Computed values

Compound & Symmetry & Case & Functional & Remark & Result & expt. \\
\hline
triclinic Ge4RuP4 & P1, No. 1 & - & MVS & - & calculated smallest direct gap 1.732 eV & - \\
tetragonal BeZnO2 & I-42d, No. 122 & - & DD-r2SCANH & - & calculated smallest direct gap 5.794 eV & - \\
pyrite-type ZnO2 & - & - & HSE06 hybrid DFT & - & calculated smallest direct gap 4.534 eV; median energy of the optical transitions 11.96 eV & - \\
C2H6Zn & P21/c & at 4 GPa & r2SCAN+D4 & - & calculated smallest direct gap 4.904 eV & - \\
monoclinic Pb7S5Se2 & C2/m, No. 12 & - & MS-PBEl & - & calculated smallest direct gap 0.557 eV & - \\
α-Ga2O3 & R-3c, No. 167 & biaxial ε∥ = -1.2%, (10-10) plane & AK13 & - & calculated smallest direct gap 4.169 eV & unstrained Ga2O3 (α (corundum), R-3c): smallest direct gap = 5.3 eV \\
monoclinic Ag2YGaGeO6 & C2, No. 5 & under an applied pressure of 1.5 GPa & HSE06 hybrid DFT & - & calculated smallest direct gap 2.920 eV; hole mass (harmonic mean over directions) 1.529 m_e & - \\
orthorhombic SrMgSi & Pnma, No. 62 & -1% uniaxial deformation along [100] & revM11 & doubtful & calculated smallest direct gap 4.237 eV & - \\